First-principles data

Q: What does r2SCAN+rVV10 give for a freestanding (001) film of orthorhombic TiO2 (brookite, space group Pbca) with a thickness of 6 cation layers (indexed with a = 9.2 Å, b = 5.4 Å, c = 5.1 Å, coverage of 5 H2O per 50 Å² on each surface) (remark: not checked against measurements; some molecules are loosely bound and turn easily; sensitive to the arrangement of H; the k-mesh can miss a band edge)?
A: The ionisation energy I measured to the upper of the slab's two vacuum levels is 6.78 eV, the ionisation potential referenced to the lower of the two faces' vacuum levels is 6.04 eV, the χ (face with higher E_vac) is 3.99 eV, the electron affinity of the surface with the lower vacuum level is 3.25 eV and the calculated bandgap (counting any surface states) is 2.80 eV.

Task: estimate the one-shot HSE06 on r2SCAN+rVV10 orbitals and geometries result for an isolated slab with 5 metal-atom layers built from bulk ferroelectric Pca21 HfO2 in the (111) orientation (polar c axis, F⁻ adsorption on the positive face and H⁺ adsorption on the negative face, 1 of each per 45 Å² surface cell) (remark: not checked against measurements; sensitive to the arrangement of H; the k-mesh can miss a band edge).
Answer: ionisation energy of the positively polarised face 8.38 eV, IP (P⁻ surface) 6.95 eV, Eea (positively polarised face) 2.49 eV, depth of the conduction band minimum below the vacuum level of the negative polar face 1.06 eV and calculated bandgap (counting any surface states) 5.89 eV

Task: estimate the one-shot HSE06 on r2SCAN+rVV10 orbitals and geometries result for a free-standing (110) film of 8 cation layers cut from monoclinic (P21/c) Hf0.5Zr0.5O2 (Hf and Zr in alternate planes, with 2 H2O taken up on each face per 38 Å² cell) (remark: not checked against measurements; sensitive to the arrangement of H; the k-mesh can miss a band edge).
Answer: mean IE of the two faces 6.55 eV, electron affinity E_vac − EC (avg. of both sides) 0.94 eV and calculated bandgap (counting any surface states) 5.61 eV

Task: estimate the one-shot HSE06 on r2SCAN+rVV10 orbitals and geometries result for an isolated slab with 4 metal-atom layers built from bulk ferroelectric Pca21 ZrO2 in the (001) orientation (polar axis: c, cell area: 27 Å², adsorbed H2O: 2 per face, H⁺ moved from positive to negative face: 1) (remark: not checked against measurements; sensitive to the arrangement of H; the k-mesh can miss a band edge).
Answer: ionisation energy of the positively polarised face 6.82 eV, IP (P⁻ surface) 6.42 eV, Eea (positively polarised face) 1.17 eV, depth of the conduction band minimum below the vacuum level of the negative polar face 0.77 eV and calculated bandgap (counting any surface states) 5.65 eV

Q: What does r2SCAN+rVV10 give for a freestanding (0001)-oriented film of wurtzite GaN (P63mc, 6 cation layers thick) (2×2 in-plane cell, positive termination decorated with Cl⁻ and negative termination with H⁺, 3 of each per 35 Å²) (remark: not checked against measurements; sensitive to the arrangement of H; the k-mesh can miss a band edge)?
A: The ionisation energy of the positively polarised face is 7.94 eV, the IP (P⁻ surface) is 4.24 eV, the Eea (positively polarised face) is 5.55 eV, the depth of the conduction band minimum below the vacuum level of the negative polar face is 1.85 eV and the calculated bandgap (counting any surface states) is 2.39 eV.

Q: What does HSE06 on r2SCAN+rVV10 geometries give for a (001) slab in vacuum with 3 cation layers cleaved from bulk θ-Al2O3 (space group C2/m) (pristine surface, indexed using lattice parameters 11.8, 2.9 and 5.6 Å) (remark: not checked against measurements; the k-mesh can miss a band edge)?
A: The ionisation energy I measured to the upper of the slab's two vacuum levels is 7.71 eV, the ionisation potential referenced to the lower of the two faces' vacuum levels is 7.05 eV, the χ (face with higher E_vac) is 3.74 eV, the electron affinity of the surface with the lower vacuum level is 3.09 eV and the calculated bandgap (counting any surface states) is 3.96 eV.

Task: estimate the one-shot HSE06 on r2SCAN+rVV10 orbitals and geometries result for a free-standing (100) film of 6 cation layers cut from polar orthorhombic (Pca21) ZrO2 (polar axis c, 1×2 cell, bare, doped with 1 La for Zr and 1 interstitial H per 51 Å² cell, dopants in the middle layers) (remark: not checked against measurements; the k-mesh can miss a band edge).
Answer: ionisation energy I measured to the upper of the slab's two vacuum levels 8.35 eV, ionisation potential referenced to the lower of the two faces' vacuum levels 8.20 eV, χ (face with higher E_vac) 3.14 eV, electron affinity of the surface with the lower vacuum level 2.99 eV and calculated bandgap (counting any surface states) 5.21 eV

Q: What does r2SCAN+rVV10 give for a freestanding rutile-type SnO2 (P42/mnm) nanosheet with (001) faces and a thickness of 3 cation layers (pristine surface) (remark: the same calculation in HSE06 missed its lab check; the k-mesh can miss a band edge)?
A: The ionisation potential from the bulk valence band maximum averaged over the two faces is 6.91 eV.